Calculations on SrS7O22 [P1] with r2SCAN, of the electrons alone, at long wavelengths yield a double refraction of 0.091 and an index of refraction of 1.523.

Calculations on rhombohedral Y2PtSe2 [R-3m, No. 166] with r2SCAN, of the electrons alone, at long wavelengths yield a double refraction of 0.554 and an index of refraction of 3.120.

Calculations on monoclinic NbO2(ClO2) [P21/m, No. 11] with r2SCAN, of the electrons alone, at long wavelengths yield a double refraction of 0.478 and an index of refraction of 2.132.

Calculations on monoclinic Li3Br3(ClO2)2 [C2, No. 5] with r2SCAN, of the electrons alone yield a double refraction of 0.495 and an index of refraction of 1.740.

Experiment gives RbBe2F5 (phase not stated) a refractive index of 1.332 (mean index). Calculations on trigonal RbBe2F5 [P321, No. 150] with r2SCAN, of the electrons alone, at long wavelengths yield a double refraction of 0.010 and an index of refraction of 1.362.

Calculations on rhombohedral NaSbF6 [R-3, No. 148] with r2SCAN, of the electrons alone, at long wavelengths yield a double refraction of 0.007 and an index of refraction of 1.391.

With r2SCAN, of the electrons alone, at long wavelengths, we obtain for hexagonal NaAs4O6I [P6/mmm, No. 191] a double refraction of 0.391 and an index of refraction of 2.020.

With r2SCAN, of the electrons alone, at long wavelengths, we obtain for I-Cu2WS4 [I-42m, No. 121] a double refraction of 0.448 and an index of refraction of 2.512.